Task: estimate the B3LYP-D4/C-PCM result for the first transition state in the aqueous cleavage of the Sn-O bond of SnF3-OSi(OH)3 (a cluster model of a silicate of Sn) by H3PO4 (3 further explicit waters, etchant at 1 mol/L, a path on which the metal first binds the new group; at this point: Sn-O forms).
Answer: Sn-O distance (bond to the leaving group) 1.981 Å, magnitude of the imaginary frequency 84 cm-1, Sn-O distance (forming bond) 2.707 Å and angle between the forming bond and the bond to the leaving group 83 degrees